| compound | symmetry | theory | result |
|---|---|---|---|
| Cu3NbSeS3 | R3m | r2SCAN | first-neighbor distance r(Nb–S) 2.31 angstrom; first-neighbor distance r(Cu–S) 2.33 angstrom; first-neighbor distance r(Nb–Se) 2.44 angstrom |
| MgCr5S8 | I-4m2 | r2SCAN | first-neighbor distance r(Cr–S) 2.38 angstrom; first-neighbor distance r(Mg–S) 2.41 angstrom |
| Cu2CdSiTeS3 | Cm | r2SCAN | first-neighbor distance r(Si–S) 2.16 angstrom; first-neighbor distance r(Cu–S) 2.31 angstrom; first-neighbor distance r(Si–Te) 2.49 angstrom; first-neighbor distance r(Cd–S) 2.55 angstrom |
| alpha-hafnium oxide phosphate | - | r2SCAN | first-neighbor distance r(P–O) 1.51 angstrom; first-neighbor distance r(Hf–O) 2.00 angstrom |
| Ag7Zr6F31 | R-3 | r2SCAN | first-neighbor distance r(Zr–F) 2.06 angstrom; first-neighbor distance r(Ag–F) 2.44 angstrom; nearest-neighbour spacing d(F–F) 2.63 angstrom |
| NaIO2F2 | Cmcm | r2SCAN | first-neighbor distance r(I–O) 1.78 angstrom; first-neighbor distance r(I–F) 2.04 angstrom; first-neighbor distance r(Na–O) 2.31 angstrom |
| Sc2GeSe | R-3m | r2SCAN | first-neighbor distance r(Sc–Ge) 2.70 angstrom; first-neighbor distance r(Sc–Se) 2.81 angstrom |
| ScIn(BO3)2 | R-3 | r2SCAN | first-neighbor distance r(B–O) 1.38 angstrom; first-neighbor distance r(Sc–O) 2.12 angstrom; first-neighbor distance r(In–O) 2.18 angstrom |